Calculations on Mo2Ti3GeC4 (P6_3/mmc) with r2SCAN yield a formation energy from the elements of -0.66 eV per atom.